monoclinic Zn2SiF8 (C2/m), (010) facet, 9.7 Å thin film | r2SCAN+D3(BJ) | electron affinity χ: 4.34 eV
tetragonal Ga2Cu2Ag (P4/mbm), Zn atom occupying a Cu lattice site (Zn(Cu)), 1 of 12 replaced | r2SCAN | unit-cell parameter a: 7.293 Å | lattice constant c: 2.740 Å | average bond length at the dopant site (12 nearest neighbors): 2.768 Å | relative change in mean atomic volume: 1.174 %
tetragonal CuNb3 (P4/nmm), neutral Cu vacancy (V(Cu)), 32-atom simulation cell, Cu-rich chemical potentials | PET-OMat-S (machine-learned potential) | formation enthalpy: 1.45 eV
In4Al4PAs7 (R3m) | r2SCAN-L | theoretical widest band gap in the vicinity of the Fermi level: 0.840 eV | theoretical highest occupied to lowest unoccupied eigenvalue gap: 0.840 eV